Simulation summary

With HSE06, we obtain for GeSi7 in P63mc a volume of 20 Å³/atom.

Calculations on CdSnBi2 in I-42d with r2SCAN+rVV10 yield a volume of 38 Å³/atom.